- MoP in P-6m2, no. 187, free-standing 1.66 nm diameter [10-10] nanowire, 84-atom Mo42P42 repeat unit: PBEsol on rescaled r2SCAN geometries (remark: functionals differ widely on its moments) maximum atomic magnetic moment 0.00 μ_B